{"formula": "trigonal tellurium (0001) surface", "sg": "P3121", "case": "6.0 Å film", "xc": "PBEsol", "remark": "doubtful", "⟨d_NN⟩ [Å]": 3.031, "shortest interatomic distance [Å]": 3.031}
{"formula": "MoCoAl10", "sg": "R-3", "xc": "LDA", "unit-cell parameter a [Å]": 4.852, "c lattice constant [Å]": 25.65}
{"formula": "1T-TiSSe", "sg": "P3m1", "case": "two-dimensional (2D) nanosheet, 4 layers", "xc": "LDA", "remark": "doubtful", "work function [eV]": 5.71}
{"formula": "Ge2 N4 Si1", "sg": "Imma", "case": "neutral Ge vacancy (V_Ge) (4-fold site), 28-atom cell, from the pure elements", "xc": "PET-OMat-S (machine-learned potential)", "defect formation energy [eV]": 7.00}
{"formula": "Cd1 Mg3 O6 Zn2", "sg": "Cm", "xc": "PBE", "unit-cell parameter a [Å]": 12.16, "unit-cell parameter b [Å]": 3.346, "c lattice constant [Å]": 7.903}
{"formula": "Al2 Co1", "sg": "P-3m1", "xc": "PBE", "theoretical electronic band gap [eV]": 0.00}
{"formula": "stishovite (silica)", "case": "neutral O vacancy (V_O), 24-atom cell, O-rich", "xc": "MACE-MPA-0 (machine-learned potential)", "defect formation energy [eV]": 7.53}
{"formula": "C2 Mo1 W1 (10-10) surface", "sg": "P-3m1", "case": "10.1 Å film", "xc": "PBEsol", "density of electronic states g(E) within roughly 0.2 eV on either side of the Fermi level [states/eV per atom]": 0.364}
{"formula": "In1 N3 Sc2", "sg": "P-3m1", "case": "neutral In vacancy (V_In), 24-atom cell", "xc": "PBE", "avg. 1NN radial relaxation around the defect (+ outward, − inward) [Å]": 0.107, "largest displacement magnitude among host-lattice atoms [Å]": 0.113}
{"formula": "Co7 Rh3", "sg": "P3m1", "xc": "SevenNet-l3i5 (machine-learned potential)", "E_form [eV atom⁻¹]": 0.05}
{"formula": "Cu1 In1 S1 Se1", "sg": "P3m1", "xc": "PBEsol", "elastic constant C13 [GPa]": 43.16, "elastic constant C33 [GPa]": 109.9, "elastic constant C44 [GPa]": 14.89, "Poisson's ratio from the Hill-averaged bulk and shear moduli": 0.373, "longitudinal acoustic velocity (polycrystalline average) [km/s]": 4.040, "transverse sound velocity v_t of the polycrystalline aggregate [km/s]": 1.817}
{"formula": "Ni1 Rh2 S4", "sg": "Fd-3m", "xc": "LDA", "remark": "doubtful: it includes the strain energy of another functional's geometry", "E_form [eV atom⁻¹]": -0.64}
{"formula": "Zr2CN", "sg": "P4/mmm", "case": "(110) surface, 4.7 Å film", "xc": "PBE", "work function [eV]": 2.57}
{"formula": "Al1 N3 Sc2", "sg": "C2/m", "case": "neutral interstitial H (H_i), 36-atom cell, from the pure elements", "xc": "PET-MAD-S 1.6 (machine-learned potential)", "defect formation energy [eV]": 1.13}
{"formula": "S5 Se1 Ti3", "case": "neutral Ti vacancy (V_Ti) (next to 5 S and 1 Se) in a sheet, 27-atom cell, from the pure elements", "xc": "RPBE", "remark": "doubtful: it includes the strain energy of another functional's geometry", "defect formation energy [eV]": 5.49}
{"formula": "S1 Se1 Sn2", "sg": "Amm2", "case": "two-dimensional (2D) nanosheet, 4 layers", "xc": "LDA", "remark": "doubtful", "direction-averaged hole mass m_h (harmonic mean) [m_0]": 0.076}